First-principles data

| Crystal | Space group | Case | Theory | Remark | A_iso(⁶⁹Ga) [MHz] | Anisotropic part (A∥ − a_iso)/2 of the ⁶⁹Ga hyperfine interaction [MHz] |
|---|---|---|---|---|---|---|
| β-Ga₂O₃ | No. 12 | F atom occupying an O lattice site paired with a Li atom occupying a Ga lattice site, charge 0, spin 1/2, on the Ga site with 4 O at a mean 1.84 Å and the O site with 3 Ga at a mean 1.91 Å, about C1 symmetry, nucleus: Ga with 4 O at 1.82 to 1.89 Å, 1.89 Å from the atom with the most spin | PBEsol on HSE06 geometries | the isotropic part lacks core polarization | -69.9 | 1.39 |
| wurtzite GaN | - | Li atom occupying a Ga lattice site paired with a Mn atom occupying a Ga lattice site, charge +1, spin 1/2, about Cs symmetry, nucleus: Ga with 4 N at 1.93 to 2.02 Å, 3.2 Å from the atom with the most spin, mean of 2 alike | PBEsol on HSE06 geometries | the ground state is unsure; may not be the lowest state of this charge; may be spin-contaminated; the isotropic part lacks core polarization | 57.2 | 5.14 |
| zinc-blende GaAs | - | Sn atom occupying an As lattice site, charge 0, spin 1/2, about C1 symmetry, nucleus: Ga with 3 As at 2.43 to 2.45 Å and 1 Sn at 2.65 Å, 2.65 Å from the atom with the most spin | r2SCAN on HSE06 geometries | probably depends on the cell's size; sensitive to the k-mesh; the isotropic part lacks core polarization; in a test radical the isotropic part was over 25% off the all-electron value | 35.6 | 38.8 |
| zinc-blende GaP | - | Si atom occupying a Ga lattice site paired with a P-site vacancy, charge +1, spin 1/2, about Cs symmetry, nucleus: Ga with 3 P at 2.38 to 2.44 Å, 3.65 Å from the atom with the most spin, mean of 2 alike | PBEsol on HSE06 geometries | this charge is never the stable one; the isotropic part lacks core polarization | 350 | 13.8 |